rhombohedral ordered K0.625Na0.375Cl (space group R-3m) by r2SCAN+rVV10 -> mean K Bader volume 20.5 Å^3, mean Na Bader volume 9.8 Å^3, mean Cl Bader volume 37.4 Å^3
orthorhombic BaMg2Ga3 (space group Cmcm) by r²SCAN -> mean Ba Bader volume 28.5 Å^3, mean Mg Bader volume 8.7 Å^3, mean Ga Bader volume 33.5 Å^3
cubic FeBe5 (space group F-43m) by r²SCAN -> mean Fe Bader volume 17.2 Å^3, mean Be Bader volume 3.1 Å^3
tetragonal FeAl2B2 (space group P4/mbm) by r²SCAN -> mean Fe Bader volume 13.5 Å^3, mean Al Bader volume 4.2 Å^3, mean B Bader volume 12.9 Å^3
Heusler Ni2VGa by r²SCAN -> mean Ni Bader volume 12.6 Å^3, mean V Bader volume 9.7 Å^3, mean Ga Bader volume 12.4 Å^3
monoclinic K2SnP2O7 (space group P2_1/c) by r²SCAN -> mean K Bader volume 20.2 Å^3, mean Sn Bader volume 27.3 Å^3, mean P Bader volume 2.9 Å^3, mean O Bader volume 16.8 Å^3
rhombohedral Y2Ru3Ir (space group R-3m) by r²SCAN -> mean Y Bader volume 14.2 Å^3, mean Ru Bader volume 18.7 Å^3, mean Ir Bader volume 21.7 Å^3
orthorhombic RbCaAlTe3 (space group Cmcm) by r2SCAN+rVV10 -> mean Rb Bader volume 29.9 Å^3, mean Ca Bader volume 14.4 Å^3, mean Al Bader volume 8.8 Å^3, mean Te Bader volume 53.3 Å^3
tetragonal ZnIn2Ga8 (space group P4/mmm) by r²SCAN -> mean Zn Bader volume 15.9 Å^3, mean In Bader volume 23.6 Å^3, mean Ga Bader volume 19.5 Å^3
tetragonal Sr2AgGa3Al4 (space group P-4m2) by r²SCAN -> mean Sr Bader volume 19.2 Å^3, mean Ag Bader volume 27.0 Å^3, mean Ga Bader volume 29.3 Å^3, mean Al Bader volume 14.7 Å^3
antiperovskite La3PbC by r²SCAN -> mean La Bader volume 25.4 Å^3, mean Pb Bader volume 49.5 Å^3, mean C Bader volume 18.3 Å^3
monoclinic RbMoBr3Cl3 (space group Cm) by r2SCAN+U+rVV10 -> mean Rb Bader volume 27.9 Å^3, mean Mo Bader volume 12.1 Å^3, mean Br Bader volume 35.1 Å^3, mean Cl Bader volume 30.7 Å^3
Ti4Pd5Ag (space group P4/mmm) by r²SCAN -> mean Ti Bader volume 10.6 Å^3, mean Pd Bader volume 19.4 Å^3, mean Ag Bader volume 16.4 Å^3
monoclinic CuAgAu (space group P2_1/m) by r²SCAN -> mean Cu Bader volume 11.3 Å^3, mean Ag Bader volume 16.2 Å^3, mean Au Bader volume 19.0 Å^3
rhombohedral MnPd3O8 (space group R-3m) by r²SCAN -> mean Mn Bader volume 6.7 Å^3, mean Pd Bader volume 11.5 Å^3, mean O Bader volume 13.5 Å^3
orthorhombic Ca3MnN3 (space group Cmcm) by r²SCAN -> mean Ca Bader volume 12.9 Å^3, mean Mn Bader volume 15.5 Å^3, mean N Bader volume 17.4 Å^3
CuRu2O6 (space group C2) by r2SCAN+U -> mean Cu Bader volume 8.0 Å^3, mean Ru Bader volume 9.9 Å^3, mean O Bader volume 10.5 Å^3
C4H15N5O5S (space group P-1) by r2SCAN+rVV10 -> mean C Bader volume 6.7 Å^3, mean H Bader volume 3.8 Å^3, mean O Bader volume 17.4 Å^3, mean N Bader volume 14.6 Å^3, mean S Bader volume 3.5 Å^3
orthorhombic ordered W0.5Mo0.5B (space group Amm2) by r²SCAN -> mean W Bader volume 13.0 Å^3, mean Mo Bader volume 12.3 Å^3, mean B Bader volume 8.0 Å^3
V3MoSe8 (space group Pm) by r2SCAN+rVV10 -> mean V Bader volume 9.9 Å^3, mean Mo Bader volume 14.0 Å^3, mean Se Bader volume 25.2 Å^3
CsKVCl6 (space group Cm) by r2SCAN+U+rVV10 -> mean Cs Bader volume 33.4 Å^3, mean K Bader volume 22.8 Å^3, mean V Bader volume 8.3 Å^3, mean Cl Bader volume 29.3 Å^3
monoclinic C7H5IO (space group P2_1/c) by r2SCAN+rVV10 -> mean C Bader volume 10.2 Å^3, mean H Bader volume 6.4 Å^3, mean O Bader volume 17.7 Å^3, mean I Bader volume 44.9 Å^3
monoclinic Na2NiCoF6 (space group P2_1/c) by r2SCAN+U -> mean Na Bader volume 8.0 Å^3, mean Ni Bader volume 8.7 Å^3, mean Co Bader volume 9.1 Å^3, mean F Bader volume 13.5 Å^3
hexagonal V3Zn3Al (space group P6_3/m) by r²SCAN -> mean V Bader volume 13.2 Å^3, mean Zn Bader volume 15.0 Å^3, mean Al Bader volume 13.7 Å^3